Simulation summary

[PBEsol] LaSb₂ (Cmce), (110) slab, 9.0 Å slab (remark: doubtful): density of states N(E) averaged over approximately EF ± 0.2 eV = 0.420 states/eV per atom